DFT results

InZn2Pd5 (I4/mmm) by r2SCAN meta-GGA -> reflectivity at 450 nm 55 %, reflectivity at 550 nm 63 %, reflectivity at 633 nm 64 %, reflectivity at 650 nm 64 %
CaAgZn4 (F-43m) by r2SCAN meta-GGA -> reflectivity at 450 nm 67 %, reflectivity at 550 nm 70 %, reflectivity at 633 nm 72 %, reflectivity at 650 nm 71 %
Al5PtIr4 (P4/mmm) by r2SCAN meta-GGA -> reflectivity at 450 nm 41 %, reflectivity at 550 nm 47 %, reflectivity at 633 nm 53 %, reflectivity at 650 nm 55 %
ZrSi2 (Fddd) by r2SCAN meta-GGA -> reflectivity at 450 nm 51 %, reflectivity at 550 nm 53 %, reflectivity at 633 nm 54 %, reflectivity at 650 nm 54 %
Al8Pt6Mg (R-3) by r2SCAN meta-GGA -> reflectivity at 450 nm 46 %, reflectivity at 550 nm 39 %, reflectivity at 633 nm 43 %, reflectivity at 650 nm 45 %
Sn4Ba3Ge2 (C2/m) by r2SCAN meta-GGA -> reflectivity at 450 nm 50 %, reflectivity at 550 nm 48 %, reflectivity at 633 nm 47 %, reflectivity at 650 nm 47 %
InRhNiTi (I-4m2) by r2SCAN meta-GGA -> reflectivity at 450 nm 51 %, reflectivity at 550 nm 58 %, reflectivity at 633 nm 52 %, reflectivity at 650 nm 52 %
Bi3AgPd12 (P4/mmm) by r2SCAN meta-GGA -> reflectivity at 450 nm 65 %, reflectivity at 550 nm 68 %, reflectivity at 633 nm 66 %, reflectivity at 650 nm 65 %